{"formula": "free-standing (110) film of 3 cation layers cut from zinc blende (F-43m) AlN", "case": "indexed on a 4.4 × 4.4 × 4.4 Å cell, bare", "xc": "r²SCAN+rVV10", "remark": "not checked against measurements", "mean bond length of N bound to 3 cations (at the surface) [Å]": 1.82, "mean Bader charge of N bound to 3 cations (at the surface) [e]": -2.34}
{"formula": "free-standing (100) film of 8 cation layers cut from body-centred tetragonal (P42/mnm) GaN", "case": "indexed on a 5.5 × 5.5 × 3.2 Å cell, bare", "xc": "r²SCAN+rVV10", "remark": "not checked against measurements", "mean bond length of N bound to 3 cations (at the surface) [Å]": 1.85, "mean Bader charge of N bound to 3 cations (at the surface) [e]": -1.56, "mean bond length of N bound to 4 cations (at the surface) [Å]": 1.95, "mean Bader charge of N bound to 4 cations (at the surface) [e]": -1.61}